Computed values

1. YVSe4 in P-1, at 600 K: r2SCAN+rVV10 lattice thermal conductivity (a) 1.1 W/(m K), lattice thermal conductivity (b) 0.87 W/(m K), lattice thermal conductivity (c) 0.41 W/(m K)
2. K$_{2}$AgSb in #63, absolute temperature 300 K: r2SCAN+rVV10 lattice thermal conductivity (a) 0.99 W/(m K), lattice thermal conductivity (b) 0.99 W/(m K), lattice thermal conductivity (c) 1.3 W/(m K)
3. LiYF4 in I41/a, at 300 K: DFT (r2SCAN) lattice thermal conductivity (a) 5.2 W/(m K), lattice thermal conductivity (b) 5.2 W/(m K), lattice thermal conductivity (c) 6.8 W/(m K); vs measured: thermal conductivity 5.3 W/(m K) (in the basal plane, 300 K), thermal conductivity 5.8 W/(m K) (single crystal, along c)
4. BaCaMn$_{2}$O$_{5}$ in #123, absolute temperature 300 K: r2SCAN+U lattice thermal conductivity (a) 11 W/(m K), lattice thermal conductivity (b) 11 W/(m K), lattice thermal conductivity (c) 5.1 W/(m K)
5. Y$_{2}$RuO$_{6}$ in #14, absolute temperature 600 K: DFT (r2SCAN) lattice thermal conductivity (a) 1.9 W/(m K), lattice thermal conductivity (b) 2.2 W/(m K), lattice thermal conductivity (c) 1.6 W/(m K)
6. CdBeSe$_{2}$ in #33, absolute temperature 600 K: DFT (r2SCAN) lattice thermal conductivity (a) 2.7 W/(m K), lattice thermal conductivity (b) 3.2 W/(m K), lattice thermal conductivity (c) 3.0 W/(m K)
7. SrCaAg2As2 in P-3m1, at 300 K: DFT (r2SCAN) lattice thermal conductivity 1.6 W/(m K), isotopically pure lattice thermal conductivity 1.6 W/(m K), lattice thermal conductivity in 100 nm grains 1.3 W/(m K), lattice thermal diffusivity 0.93 mm²/s, isochoric heat capacity 1.70 MJ/(m³ K), heat capacity weighted anharmonic linewidth percent of frequency 3.5
8. γ-ZnCl$_{2}$, absolute temperature 300 K: r2SCAN+rVV10 lattice thermal conductivity (a) 4.0 W/(m K), lattice thermal conductivity (b) 4.0 W/(m K), lattice thermal conductivity (c) 0.49 W/(m K)
9. CuCd$_{2}$(PO$_{4}$)$_{2}$ in #2, absolute temperature 300 K: DFT (r2SCAN) lattice thermal conductivity 3.9 W/(m K), isotopically pure lattice thermal conductivity 3.9 W/(m K), lattice thermal conductivity in 100 nm grains 2.7 W/(m K), lattice thermal diffusivity 1.7 mm²/s, isochoric heat capacity 2.26 MJ/(m³ K), heat capacity weighted anharmonic linewidth percent of frequency 2.3
10. Cs$_{3}$GdSb$_{2}$O$_{6}$ in #164, absolute temperature 300 K: DFT (r2SCAN) lattice thermal conductivity (a) 2.8 W/(m K), lattice thermal conductivity (b) 2.8 W/(m K), lattice thermal conductivity (c) 1.0 W/(m K)
11. ZnIn$_{2}$CrO$_{6}$ in #1, absolute temperature 600 K: r2SCAN+U lattice thermal conductivity (a) 2.7 W/(m K), lattice thermal conductivity (b) 2.7 W/(m K), lattice thermal conductivity (c) 2.6 W/(m K)
12. GaS in #187, absolute temperature 600 K: r2SCAN+rVV10 lattice thermal conductivity 12 W/(m K), isotopically pure lattice thermal conductivity 13 W/(m K), lattice thermal conductivity in 100 nm grains 7.3 W/(m K), lattice thermal diffusivity 6.5 mm²/s, isochoric heat capacity 1.87 MJ/(m³ K), heat capacity weighted anharmonic linewidth percent of frequency 1.2
13. Ag$_{2}$BeGeS$_{4}$ in #82, absolute temperature 300 K: DFT (r2SCAN) lattice thermal conductivity 1.1 W/(m K), isotopically pure lattice thermal conductivity 1.1 W/(m K), lattice thermal conductivity in 100 nm grains 0.88 W/(m K), lattice thermal diffusivity 0.60 mm²/s, isochoric heat capacity 1.84 MJ/(m³ K), heat capacity weighted anharmonic linewidth percent of frequency 3.5
14. Cr$_{3}$MoSe$_{8}$ in #6, absolute temperature 600 K: r2SCAN+rVV10 (remark: metallic, and in good metals electrons carry most of the heat; the lattice part leaves out scattering by electrons, so may be too high) lattice thermal conductivity (a) 14 W/(m K), lattice thermal conductivity (b) 16 W/(m K), lattice thermal conductivity (c) 0.97 W/(m K)
15. SnGeSi$_{2}$ in #122, absolute temperature 300 K: DFT (r2SCAN) lattice thermal conductivity (a) 57 W/(m K), lattice thermal conductivity (b) 57 W/(m K), lattice thermal conductivity (c) 51 W/(m K)
16. FePdPt2O6 in Cmmm, at 600 K: r2SCAN+U lattice thermal conductivity (a) 13 W/(m K), lattice thermal conductivity (b) 10 W/(m K), lattice thermal conductivity (c) 20 W/(m K)
17. Ca$_{2}$MoO$_{5}$ in #5, absolute temperature 600 K: DFT (r2SCAN) lattice thermal conductivity 2.6 W/(m K), isotopically pure lattice thermal conductivity 2.6 W/(m K), lattice thermal conductivity in 100 nm grains 2.2 W/(m K), lattice thermal diffusivity 1.0 mm²/s, isochoric heat capacity 2.55 MJ/(m³ K), heat capacity weighted anharmonic linewidth percent of frequency 5.6
18. CrSb$_{2}$S$_{6}$ in #12, absolute temperature 300 K: r2SCAN+rVV10 (remark: metallic, and in good metals electrons carry most of the heat; the lattice part leaves out scattering by electrons, so may be too high) lattice thermal conductivity 7.1 W/(m K), isotopically pure lattice thermal conductivity 7.1 W/(m K), lattice thermal conductivity in 100 nm grains 4.1 W/(m K), lattice thermal diffusivity 4.1 mm²/s, isochoric heat capacity 1.73 MJ/(m³ K), heat capacity weighted anharmonic linewidth percent of frequency 1.6
19. La$_{6}$RhO$_{12}$ in #148, absolute temperature 300 K: DFT (r2SCAN) lattice thermal conductivity 3.6 W/(m K), isotopically pure lattice thermal conductivity 3.6 W/(m K), lattice thermal conductivity in 100 nm grains 2.4 W/(m K), lattice thermal diffusivity 1.6 mm²/s, isochoric heat capacity 2.19 MJ/(m³ K), heat capacity weighted anharmonic linewidth percent of frequency 2.8
20. Y2V2O7 in P-1, at 300 K: r2SCAN+U lattice thermal conductivity (a) 6.5 W/(m K), lattice thermal conductivity (b) 6.4 W/(m K), lattice thermal conductivity (c) 6.6 W/(m K)
21. Dy$_{2}$S$_{3}$ in #62, absolute temperature 600 K: DFT (r2SCAN) lattice thermal conductivity 1.8 W/(m K), isotopically pure lattice thermal conductivity 1.8 W/(m K), lattice thermal conductivity in 100 nm grains 1.5 W/(m K), lattice thermal diffusivity 0.93 mm²/s, isochoric heat capacity 1.89 MJ/(m³ K), heat capacity weighted anharmonic linewidth percent of frequency 4.0
22. α-LaSc$_{3}$(BO$_{3}$)$_{4}$, absolute temperature 300 K: DFT (r2SCAN) lattice thermal conductivity 3.0 W/(m K), isotopically pure lattice thermal conductivity 3.1 W/(m K), lattice thermal conductivity in 100 nm grains 2.7 W/(m K), lattice thermal diffusivity 1.3 mm²/s, isochoric heat capacity 2.38 MJ/(m³ K), heat capacity weighted anharmonic linewidth percent of frequency 2.0; vs measured: thermal conductivity 3.2 W/(m K) (monoclinic, single crystal, 300 K, undoped)
23. Hf3Te2 in I4/mmm, at 600 K: r2SCAN+rVV10 (remark: metallic, and in good metals electrons carry most of the heat; by r2SCAN, their part is 12 W/(m K) at 300 K; the lattice part leaves out scattering by electrons, so may be too high) lattice thermal conductivity 3.9 W/(m K), isotopically pure lattice thermal conductivity 4.0 W/(m K), lattice thermal conductivity in 100 nm grains 2.8 W/(m K), lattice thermal diffusivity 2.4 mm²/s, isochoric heat capacity 1.66 MJ/(m³ K), heat capacity weighted anharmonic linewidth percent of frequency 1.4
24. clinopyroxene ZnSiO$_{3}$ in #15, absolute temperature 300 K: DFT (r2SCAN) lattice thermal conductivity (a) 2.2 W/(m K), lattice thermal conductivity (b) 1.8 W/(m K), lattice thermal conductivity (c) 4.9 W/(m K)